An O atom (bonded to 2 In and 2 Ga; 3.23 Å from the defect) at an O vacancy (charge +2; the missing O was bonded to 2 In, 1 Ga and 1 Zn; nearest metals Ga at 2.2 Å, Zn at 2.4 Å, In at 2.4 Å, In at 3.0 Å and Zn at 3.4 Å) in amorphous InGaZnO4 was studied in r²SCAN (remark: not checked against measurements; a learned potential made the glass; without the cell's charged background, about 0.2 eV higher per unit of positive charge; with the core hole its sign may differ), where its initial-state oxygen 1s core-electron binding energy minus its mean value in the film without defects equals 0.62 eV and its initial-state O 1s core-level binding energy shift relative to the same atom in the defect-free structure equals 0.08 eV.